| Formula | Case | Functional | Remark | Result |
|---|---|---|---|---|
| single cobalt atom on free-standing graphene with a C monovacancy under a 2% biaxial tensile strain | at the relaxed adatom position | r2SCAN+rVV10 | this method missed its lab check | d_⊥ from the sheet mid-plane 0.89 angstrom |
| one Pt atom on free-standing graphene with a six-atom hole (one ring) whose 6 rim atoms are replaced by N | where it lands | r2SCAN+rVV10 | this method missed its lab check | d_⊥ from the sheet mid-plane 0.00 angstrom |
| single Ga atom on freestanding pristine monolayer PtSe2 in the 1T phase | at the minimum-energy position | r2SCAN+rVV10 | - | d_⊥ from the sheet mid-plane 0.84 angstrom; Bader charge of Ga 1.06 e; μ_Ga (Hirshfeld) 0.01 μ_B; N↑ − N↓ 1 μ_B; d_min(Ga–Pt) 2.39 angstrom; d_min(Ga–Se) 2.41 angstrom |
| one K atom on a free-standing trigonal-prismatic (1H) WSe2 monolayer lacking one Se atom in the upper face and the Se atom directly beneath it | transition state for permeation through the layer | r2SCAN+rVV10 | the top is a crossing of two electronic states; the highest hop lies on one face, not in the crossing | d_⊥ from the sheet mid-plane 2.27 angstrom; Bader charge of K 0.84 e; μ_K (Hirshfeld) 0.00 μ_B; N↑ − N↓ 1 μ_B; d_min(K–Se) 3.41 angstrom; d_min(K–W) 3.65 angstrom |
| Ti on free-standing 1L h-BN with a V_B under +6% biaxial strain (tensile) | transition state for permeation through the layer | r2SCAN+rVV10 | - | d_⊥ from the sheet mid-plane 0.00 angstrom; Bader charge of Ti 1.70 e; μ_Ti (Hirshfeld) 0.94 μ_B; N↑ − N↓ 1 μ_B; d_min(Ti–N) 1.87 angstrom; deformation energy of the sheet 0.49 eV |
| one Cu atom on suspended single-layer 1H-MoSe2 with two adjacent Se2 double vacancies, each an empty column | transition state for permeation through the layer | r2SCAN+rVV10 | - | d_⊥ from the sheet mid-plane 0.01 angstrom; Bader charge of Cu 0.00 e; μ_Cu (Hirshfeld) 0.05 μ_B; N↑ − N↓ 1 μ_B; d_min(Cu–Mo) 2.34 angstrom; d_min(Cu–Se) 2.53 angstrom |
| Ir on free-standing graphene with an O_4 divacancy (O substituting rim carbons) | transition state for permeation through the layer | r2SCAN+rVV10 | - | d_⊥ from the sheet mid-plane 2.22 angstrom; Bader charge of Ir 0.01 e; μ_Ir (Hirshfeld) 1.28 μ_B; N↑ − N↓ 1 μ_B; d_min(Ir–C) 1.84 angstrom; deformation energy of the sheet 3.18 eV |
| lone vanadium atom on a free-standing one-layer 1H-MoS2 membrane with one vacant S column (two S atoms missing) | transition state for permeation through the layer | r2SCAN+rVV10 | - | d_⊥ from the sheet mid-plane 0.00 angstrom; Bader charge of V 1.12 e; μ_V (Hirshfeld) 0.49 μ_B; N↑ − N↓ 1 μ_B; d_min(V–Mo) 2.07 angstrom; d_min(V–S) 2.21 angstrom |
| single Sn atom on freestanding pristine hexagonal bilayer SiO2 | transition state for permeation through the layer | r2SCAN+rVV10 | - | d_⊥ from the sheet mid-plane 1.75 angstrom; Bader charge of Sn 0.20 e; μ_Sn (Hirshfeld) 1.23 μ_B; N↑ − N↓ 2 μ_B; d_min(Sn–O) 2.56 angstrom; d_min(Sn–Si) 3.07 angstrom |
| one W atom on a perfect, vacancy-free 1H-MoSe2 ML sheet (freestanding) | transition state for permeation through the layer | r2SCAN+rVV10 | the top is a crossing of two electronic states | d_⊥ from the sheet mid-plane 2.91 angstrom; Bader charge of W 0.70 e; μ_W (Hirshfeld) 2.83 μ_B; N↑ − N↓ 4 μ_B; d_min(W–Se) 2.37 angstrom; d_min(W–Mo) 2.91 angstrom |
| pristine monolayer hexagonal BN (h-BN), free-standing, with a single lead atom on it | transition state for permeation through the layer | r2SCAN+rVV10 | - | d_⊥ from the sheet mid-plane 0.38 angstrom; Bader charge of Pb 0.75 e; μ_Pb (Hirshfeld) 0.00 μ_B; N↑ − N↓ 0 μ_B; d_min(Pb–N) 2.14 angstrom; d_min(Pb–B) 2.17 angstrom |
| single Pb atom on freestanding pristine monolayer TiS2 in the 1T phase | at the relaxed adatom position | r2SCAN+rVV10 | this method missed its lab check | d_⊥ from the sheet mid-plane 3.28 angstrom |
| isolated V atom on substrate-free 1T-SnS2 single layer with a cross-layer S vacancy pair on nearest-neighbour top and bottom sites | at the relaxed adatom position | r2SCAN+rVV10 | this method missed its lab check | d_⊥ from the sheet mid-plane 0.23 angstrom |
| single In atom on freestanding pristine monolayer HfS2 in the 1T phase | transition state for permeation through the layer | r2SCAN+rVV10 | - | d_⊥ from the sheet mid-plane 0.57 angstrom; Bader charge of In 0.43 e; μ_In (Hirshfeld) 0.21 μ_B; N↑ − N↓ 1 μ_B; d_min(In–S) 2.54 angstrom; d_min(In–Hf) 2.69 angstrom |
| Cr single atom + V_S(top) + V_S(bottom), nearest pair, in free-standing 1T-TiS2 monolayer | at the minimum-energy position | r2SCAN+rVV10 | a lower state that displaces an atom of the sheet isn't counted; a site away from the opening is lower | d_⊥ from the sheet mid-plane 2.30 angstrom; Bader charge of Cr 1.00 e; d_min(Cr–S) 2.35 angstrom; d_min(Cr–Ti) 2.95 angstrom |
| one Na atom on suspended single-layer 1H-MoS2 with two adjacent S2 double vacancies, each an empty column | at the relaxed adatom position | r2SCAN+rVV10 | this method missed its lab check | d_⊥ from the sheet mid-plane 2.88 angstrom |
| single Hf atom on freestanding pristine monolayer HfS2 in the 1T phase | at the relaxed adatom position | r2SCAN+rVV10 | this method missed its lab check | d_⊥ from the sheet mid-plane 2.40 angstrom |
| single cesium atom on free-standing graphene with a V6 hexavacancy (one ring) | at the relaxed adatom position | r2SCAN+rVV10 | this method missed its lab check | d_⊥ from the sheet mid-plane 1.68 angstrom |
| one Pt atom on free-standing pristine monolayer h-BN, at 2% biaxial tension | at the transition state for passing through | r2SCAN+rVV10 | - | d_⊥ from the sheet mid-plane 0.31 angstrom; Bader charge of Pt -0.27 e; μ_Pt (Hirshfeld) 0.00 μ_B; N↑ − N↓ 0 μ_B; d_min(Pt–B) 1.92 angstrom; d_min(Pt–N) 1.97 angstrom |
| single Ag atom on freestanding pristine monolayer ZrS2 in the 1T phase | at the relaxed adatom position | r2SCAN+rVV10 | this method missed its lab check | d_⊥ from the sheet mid-plane 2.56 angstrom |
| one Ta atom on a freestanding ML h-BN membrane with a double-vacancy (DV) defect | transition state for permeation through the layer | r2SCAN+rVV10 | - | d_⊥ from the sheet mid-plane 0.00 angstrom; Bader charge of Ta 1.69 e; μ_Ta (Hirshfeld) 0.82 μ_B; N↑ − N↓ 1 μ_B; d_min(Ta–N) 1.94 angstrom; d_min(Ta–B) 2.21 angstrom |
| one S atom on free-standing pristine hexagonal bilayer SiO2 | at the transition state for passing through | r2SCAN+rVV10 | - | absolute height relative to the sheet midplane 1.84 angstrom; Bader charge on S -0.13 e; magnetic moment in the PAW sphere of S 1.07 μB; smallest separation between the guest sulfur and any oxygen atom of the host sheet 2.71 angstrom; smallest separation between the guest sulfur and any silicon atom of the host sheet 3.07 angstrom; maximum atomic displacement in the sheet 0.09 angstrom |
| single Cr atom on freestanding pristine monolayer HfS2 in the 1T phase | at the relaxed adatom position | r2SCAN+rVV10 | this method missed its lab check | d_⊥ from the sheet mid-plane 2.32 angstrom |
| one Zr atom on free-standing graphene with a divacancy | at the transition state for passing through | r2SCAN+rVV10 | - | d_⊥ from the sheet mid-plane 0.00 angstrom; Bader charge of Zr 2.24 e; μ_Zr (Hirshfeld) 0.00 μ_B; N↑ − N↓ 0 μ_B; d_min(Zr–C) 2.09 angstrom; deformation energy of the sheet 4.54 eV |